Compound  Space group  System  Functional  Remark  Result  measured
SnSi4C5  P3m1  +4.5% uniaxial strain along [11-20]  GGA-PBE  -  hole mass (harmonic mean over directions) 0.596 m_e  -
YSc2InN4  P2/m  +1% uniaxial strain along [001]  r²SCAN  -  hole mass (harmonic mean over directions) 0.443 m_e; energy relative to the unstrained cell 1.194 meV/atom; uniaxial stress, positive in tension 3.159 GPa  -
Sn3S4Se2  Cm  -2.25% biaxial strain in the (001) plane, other dimensions held  PBE+D3(BJ)  -  hole mass (harmonic mean over directions) 0.719 m_e; energy relative to the unstrained cell 11.90 meV/atom; mean in-plane stress, positive in tension -3.718 GPa  -
Ga4Al2P5As  Cm  -  GGA-PBEsol  -  hole mass (harmonic mean over directions) 0.289 m_e  -
SnHfSSe3  P3m1  -  PBE+D3(BJ)  -  hole mass (harmonic mean over directions) 0.544 m_e  -
SnCO4  I-4  -  revPBE  doubtful  hole mass (harmonic mean over directions) 3.443 m_e  -
BaSrTi2O6  Pm  +1.2% biaxial strain in the (001) plane  r²SCAN  doubtful  hole mass (harmonic mean over directions) 1.248 m_e  -
anatase (TiO2)  -  -  GGA-PBEsol  -  hole mass (harmonic mean over directions) 1.397 m_e  hole mass = 0.8 m_e (anatase, 298 K)
beta-Si3N4  -  -  LAK  -  hole mass (harmonic mean over directions) 1.034 m_e  -
TiSi5N8  I-4  at 3 GPa  GFN1-xTB (tight binding)  doubtful  hole mass (harmonic mean over directions) 2.740 m_e  -
α-NaH2N  Fddd  +1.5% uniaxial strain along [001]  GGA-PBEsol  doubtful  hole mass (harmonic mean over directions) 2.225 m_e  -
AuAsP2S7  C2  -  r2SCAN+rVV10  -  hole mass (harmonic mean over directions) 0.790 m_e  -